{"formula": "the first transition state in the aqueous cleavage of the Si-H bond of Si(OSiH3)(SiH3)(OH)-H (a cluster model of silicon with oxygen) by HF", "case": "3 further explicit waters, etchant at 1 mol/L, associative path; at this point: Si-F forms and 3 H transfers", "xc": "ωB97M-V/SMD//B3LYP-D4", "Si(central)–H(leaving) Wiberg index": 0.86, "IAO partial charge of the central Si [e]": 1.26, "q_IAO(leaving H) [e]": -0.21, "Wiberg bond index of the forming Si–F bond": 0.32}